Calculated properties

At the DFT (r2SCAN) level, oxygen vacancy in low-density amorphous InGaZnO$_4$ (5.53 g/cm³) (realization no. 1 of the 168-atom cell) (remark: a learned potential made the glass; not checked against measurements; the RPA puts such levels lower in energy) shows an energy separation E$_C$ − E$_T$ for the +2/0 transition between the lowest-energy sites of the two charge states of -0.29 eV.
At the B2GP-PLYP-D3(BJ)//ωB97X-D3(BJ) level, gaseous IrOI (name: iodooxoiridium) (remark: not checked against measurements; a ground state's spin is unsure) shows a vertical ionization energy of 9.44 eV and an adiabatic ionisation energy of 9.29 eV.
According to r2SCAN+rVV10//rev-vdW-DF2, the reaction (CH$_3$)$_3$CN* + O* → CH$_3$C(CH$_2$)(CH$_3$)N* + OH* on the Mo(321) surface (remark: not checked against measurements) has a reaction energy with each species adsorbed separately of 0.07 eV.
According to DD-PBE0 on HSE06 geometries, a Se$_\text{O}$ center in alpha-quartz silicon dioxide (charge +1, spin 1/2, about C1 symmetry, nucleus: Si with 3 O at 1.58 to 1.59 Å and 1 Se at 2.28 Å, 2.28 Å from the atom with the most spin, mean of 2 alike) has an integrated spin magnetization in the atom's Voronoi volume of -0.001 electrons.